Calculated properties

[r2SCAN+rVV10] Ir(111) bonded to TiO2-terminated SrTiO3(001) (remark: this method failed a lab check: a work of adhesion's change between two substrates): work of separation W_sep = 1.52 J m⁻², adhesion energy W_ad (capped at twice the metal's surface energy) = 1.52 J m⁻², equilibrium wetting angle θ_eq = 118 degrees
[r2SCAN+rVV10] P41212 TeO2(100) on P42/mmc PtS(112): work of separation W_sep = 0.91 J m⁻², shortest nearest-neighbor distance across the interface = 2.13 Å, interface dipole barrier = -1.41 eV
[r2SCAN+rVV10] Sn(110)/SiB3(010) interface (remark: this method failed a lab check: work of separation): work of separation W_sep = 2.13 J m⁻²
[r2SCAN+rVV10] HfSi(210)/YRh2(100) interface: work of separation W_sep = 3.68 J m⁻², shortest nearest-neighbor distance across the interface = 2.36 Å, contact potential V_c = -0.10 eV
[r2SCAN+rVV10] YMg(110)/Cu2O(110) interface (remark: this method failed a lab check: work of separation): work of separation W_sep = 2.64 J m⁻²
[r2SCAN+rVV10] NiSi(111)/KSmS2(10-14) interface (remark: this method failed a lab check: work of separation): work of separation W_sep = 1.20 J m⁻²
[r2SCAN+rVV10] R-3 CaSnO3(01-12) on R-3 Ba2BiSbO6(0001): work of separation W_sep = 1.21 J m⁻², shortest nearest-neighbor distance across the interface = 2.13 Å, interface dipole barrier = 1.09 eV
[r2SCAN+rVV10] Na(110) bonded to Mo-terminated Mo3Si(110): work of separation W_sep = 1.47 J m⁻², adhesion energy W_ad (capped at twice the metal's surface energy) = 0.53 J m⁻², equilibrium wetting angle θ_eq = 0 degrees, film–substrate separation = 2.11 Å
[r2SCAN+rVV10] ThSe(100)/LaSF(001) interface (remark: this method failed a lab check: work of separation): work of separation W_sep = 1.60 J m⁻²
[r2SCAN+rVV10] WP2(010)/AuSn4(010) interface: work of separation W_sep = 1.16 J m⁻², shortest nearest-neighbor distance across the interface = 2.40 Å, contact potential V_c = 0.69 eV
[r2SCAN+rVV10] Zr3Si(110)/Cd(0001) interface: work of separation W_sep = 2.39 J m⁻², shortest nearest-neighbor distance across the interface = 2.88 Å, contact potential V_c = -0.07 eV
[r2SCAN+rVV10] F-43m BAs(110) on P4/nmm LaOF(100): work of separation W_sep = 0.33 J m⁻², shortest nearest-neighbor distance across the interface = 3.15 Å, interface dipole barrier = 0.54 eV